First-principles data

| crystal | functional | log10 of the holes per cm³ | log10 of the compensating charge per cm³ | supersaturation [eV] |
|---|---|---|---|---|
| 4H-SiC:Al ([Al] = 10^18.7 cm⁻³, growth temperature 1600 °C, anion share 1) | HSE06 defect energies in mass action | 17.57 | 13.58 | -0.538 |